{"compound": "orthorhombic Cs2Au2SnS4", "space_group": "#70", "system": "neutral vacancy on the sulfur sublattice (VS), 36-atom cell", "method": "r2SCAN", "average nearest-neighbor outward relaxation at the defect site [Å]": -0.216, "maximum displacement of a host atom from its unrelaxed position [Å]": 0.553}
{"compound": "tetragonal La2NiIn10", "space_group": "#139", "system": "neutral indium-on-lanthanum antisite (InLa), 26-atom cell", "method": "r2SCAN", "average nearest-neighbor outward relaxation at the defect site [Å]": -0.002, "maximum displacement of a host atom from its unrelaxed position [Å]": 0.094}
{"compound": "monoclinic YNi11Si", "space_group": "#12", "system": "neutral yttrium-on-nickel antisite (YNi) (next to 12 Ni, 1 Si and 1 Y), 26-atom cell", "method": "r2SCAN", "average nearest-neighbor outward relaxation at the defect site [Å]": 0.142, "maximum displacement of a host atom from its unrelaxed position [Å]": 0.599}
{"compound": "Mg2Ga3AlO8", "space_group": "C2/m", "system": "neutral O vacancy (next to 1 Al, 2 Ga and 1 Mg), 28-atom cell", "method": "r2SCAN", "average nearest-neighbor outward relaxation at the defect site [Å]": -0.015, "maximum displacement of a host atom from its unrelaxed position [Å]": 0.244}